Calculated properties

Calculations on a niobium–yttrium defect pair (NbZr–YZr) in m-ZrO2 (charge +1, spin 1/2, about C1 symmetry, nucleus: Zr with 7 O at 2.07 to 2.19 Å, 2.19 Å from the atom with the most spin) with HSE06 hybrid DFT yield a quadrupole coupling eQVzz/h of ⁹¹Zr of -26.8 MHz, a field-gradient asymmetry η of 0.49, a net spin on the atom (in its Voronoi cell) of -0.014 electrons, a net s spin on the atom (in its PAW sphere) of -0.002 electrons, a net p spin on the atom (in its PAW sphere) of -0.001 electrons and a net d spin on the atom (in its PAW sphere) of -0.011 electrons.